Compound	Case	Functional	Remark	E_B(Ti 2p3/2) (E_F = 0, calibrated to one experimental line) [eV]
bare C54-TiSi2(001)	surface Ti atom (bonded to 6 Si, and to N of the adsorbate; 0.1 Å below the adsorbate-free surface's top heavy atom) beside adsorbed atomic N, coverage 0.64 per nm²	r2SCAN ΔSCF on r2SCAN+rVV10 geometries	its lab check passed, but had no case like this; the thin slab distorts; the surface is metastable, as it has a lower form; its calibration, in a metal, may not carry over	453.88
bare TiN(100)	surface Ti atom (bonded to 5 N, and to F of the adsorbate; 0.1 Å below the adsorbate-free surface's top heavy atom; one of 2 alike) beside reacted octafluorocyclobutane (split into C4F6 (on Ti) and 2 × F (on Ti)), coverage 0.86 per nm²	RPBE ΔSCF on r2SCAN+rVV10 geometries	its lab check passed, but had no case like this; its calibration, in a metal, may not carry over; other products may be lower	454.85